Calculated properties

Q: What does DFT-r2SCAN give for LaCu₅Si (lanthanum copper silicide) in P-1?
A: The ρ is 7.30 g cm⁻³, the energy above the convex hull of competing phases is 26 meV per atom, the cohesive energy (E_coh) is 4.28 eV/atom and the density of states at the Fermi level is 0.32 per eV per atom.

Task: estimate the r2SCAN+rVV10 result for Nb₂Fe₃Ge (niobium iron germanide) in P6₃/mmc.
Answer: ρ 8.59 g cm⁻³, energy above the convex hull of competing phases 12 meV per atom, cohesive energy (E_coh) 5.65 eV/atom and density of states at the Fermi level 0.84 per eV per atom

Task: estimate the DFT-r2SCAN result for Al₂Ge (aluminum germanide) in P2₁/m.
Answer: ρ 3.66 g cm⁻³, energy above the convex hull of competing phases 124 meV per atom, cohesive energy (E_coh) 3.56 eV/atom and density of states at the Fermi level 0.26 per eV per atom

Q: What does DFT-r2SCAN give for La5Cu4GaAl15 in P1?
A: The ρ is 4.77 g cm⁻³, the energy above the convex hull of competing phases is -6 meV per atom, the cohesive energy (E_coh) is 4.19 eV/atom and the density of states at the Fermi level is 0.20 per eV per atom.